Calculations on Cs2BaCaZnSe4 [Cm] with r2SCAN+D3(BJ) yield an average electronic part of the relative permittivity of 4.113 and an orientationally averaged refractive index in the long-wavelength limit of 2.028. Calculations on Ga₂AlP₂As [Cm] (+1.6% uniaxial strain along [100], other dimensions held) with DFT (PBEsol) (remark: doubtful) yield an average electronic part of the relative permittivity of 10.68 and an orientationally averaged refractive index in the long-wavelength limit of 3.268. With r2SCAN+D3(BJ), we obtain for SrLaNO [R3m] an average electronic part of the relative permittivity of 5.422 and an orientationally averaged refractive index in the long-wavelength limit of 2.328. Calculations on BeInAlS₄ [I-4] with DFT (PBEsol) yield an average electronic part of the relative permittivity of 5.749, an orientationally averaged refractive index in the long-wavelength limit of 2.398 and an optical anisotropy Δn (ne − no) of -0.032. With DFT (PBEsol), we obtain for KNa₂P [Immm] (remark: doubtful) an average electronic part of the relative permittivity of 7.030 and an orientationally averaged refractive index in the long-wavelength limit of 2.651. With DFT (PBEsol), we obtain for Li₂SrPbSb₂ [P-3m1] (remark: doubtful) an average electronic part of the relative permittivity of 25.57 and an orientationally averaged refractive index in the long-wavelength limit of 5.057. Calculations on MgZnSi2As4 [I-4] with DFT (PBEsol) (remark: doubtful) yield an average electronic part of the relative permittivity of 11.75 and an orientationally averaged refractive index in the long-wavelength limit of 3.427. Measurements on ZnGeN2 (Pna21) find a refractive index of 2.46 (film, at 632.8 nm, along c, ellipsometry). With SG4, we obtain for beta-NaFeO2-type ZnGeN₂ (+2% uniaxial strain along [100]) an average electronic part of the relative permittivity of 6.112 and an orientationally averaged refractive index in the long-wavelength limit of 2.472. Calculations on ordered Ba₀.₅Sr₀.₅O₂ [Cmmm] with DFT (PBEsol) yield an average electronic part of the relative permittivity of 3.530 and an orientationally averaged refractive index in the long-wavelength limit of 1.879. Calculations on NaMgBN2 [I-4m2] (-0.75% uniaxial strain along [001]) with DFT-LDA yield an average electronic part of the relative permittivity of 3.083, an orientationally averaged refractive index in the long-wavelength limit of 1.756 and an optical anisotropy Δn (ne − no) of 0.232. With DFT (r2SCAN), we obtain for IrSbP [P2₁/c] (-1.5% biaxial strain in the (001) plane) (remark: doubtful) an average electronic part of the relative permittivity of 17.00 and an orientationally averaged refractive index in the long-wavelength limit of 4.123. With DFT (PBEsol), we obtain for CaGeTe₂ [P4/mmm] (remark: doubtful) an average electronic part of the relative permittivity of 31.07 and an orientationally averaged refractive index in the long-wavelength limit of 5.574. With AK13, we obtain for Ba₃MoO₆ [C2/m] (-0.75% biaxial strain in the (001) plane) an average electronic part of the relative permittivity of 4.274 and an orientationally averaged refractive index in the long-wavelength limit of 2.067. Calculations on Ag₂GaBTe₄ [I-4] with DFT (r2SCAN) (remark: doubtful) yield an average electronic part of the relative permittivity of 10.18 and an orientationally averaged refractive index in the long-wavelength limit of 3.191. Calculations on ordered MgGeP₀.₅Sb₁.₅ [C2] with HLE16 (remark: doubtful) yield an average electronic part of the relative permittivity of 11.84 and an orientationally averaged refractive index in the long-wavelength limit of 3.440. Calculations on Sr₃AlPO₃ [P6₃/mmc] with DFT (PBEsol) (remark: doubtful) yield an average electronic part of the relative permittivity of 5.818 and an orientationally averaged refractive index in the long-wavelength limit of 2.412.